Simulation summary

carbon (C) (Fd-3m), $\mathrm{Bi_{C}}$ center, neutral, 1 unpaired electron | PBEsol (remark: from a small supercell, whose images affect the defect strongly) | distance from Bi to C (the 4 nearest C): 1.96 Å | stretching force constant between Bi and C (the 4 nearest C): 30.4 eV/Å²